Simulation summary

double perovskite FeCa2SbO6 was studied in PBEsol+DMFT (remark: not the ground state), where its maximum long-time d-shell magnetic moment in the paramagnetic phase equals 4.701 μB and its maximum equal-time d-shell moment equals 4.729 μB.
Within r2SCAN, substitutional Mg (MgAl) in Al (aluminium) (space group No. 139) (1 in 36) is found to have a mean density of states in a window of roughly ±0.4 eV centred on E_F of 0.350 states/eV per atom.
Within LMBJ, a neutral missing P atom (VP) (3-fold site) in CaP4 (space group No. 14) (30-atom cell) is found to have a total spin magnetic moment of the cell of 1 μB and a maximum spin magnetic moment on a single atom of 0.287 μB.
Within HSE06, a neutral Se vacancy in Fe2Te3Se (space group Pm) (24-atom cell) is found to have a calculated largest spacing between adjacent energy levels near the Fermi level of 1.142 eV and a calculated energy separation between the highest filled and lowest empty states of 1.142 eV.